First-principles data

revPBE+D3(BJ) predicts that ordered CdS$_{0.5}$Se$_{0.5}$ in Cm (ordered, space group Cm, 56% unlike pairs) has an energy relative to the Cm ordering with 44% unlike pairs of -2.343 meV atom⁻¹.
PBEsol gives Ga$_{3}$PAs$_{2}$ in Cm (ordered, space group Cm, 50% unlike pairs) an energy relative to the Cm ordering with 44% unlike pairs of -1.755 meV atom⁻¹.
r2SCAN gives Ga$_{2}$AlAs$_{3}$ in Cm (remark: doubtful: it includes the strain energy of another functional's geometry) an energy relative to the Cm ordering with 44% unlike pairs of -0.576 meV atom⁻¹.
MACE-MPA-0 (machine-learned potential) predicts that In$_{3}$As$_{2}$Sb in Cm has an energy relative to the Cm ordering with 44% unlike pairs of 2.147 meV atom⁻¹.
GFN1-xTB (tight binding) gives SnSi$_{2}$Ge$_{3}$ in Cm (ordered, space group Cm, 50% unlike pairs) an energy relative to the Cm ordering with 44% unlike pairs of -9.981 meV atom⁻¹.
r2SCAN predicts that GaAl$_{2}$N$_{3}$ in Cm (ordered, space group Cm, 39% unlike pairs) (remark: doubtful: it includes the strain energy of another functional's geometry) has an energy relative to the Cm ordering with 44% unlike pairs of 0.819 meV atom⁻¹.
PW91 predicts that InGa$_{2}$Sb$_{3}$ in Cm (remark: doubtful: it includes the strain energy of another functional's geometry) has an energy relative to the Cm ordering with 44% unlike pairs of 1.438 meV atom⁻¹.
rigid-ion Morse (force field) predicts that MgZn$_{2}$O$_{3}$ in Cm (ordered, space group Cm, 50% unlike pairs) has an energy relative to the Cm ordering with 44% unlike pairs of -0.200 meV atom⁻¹.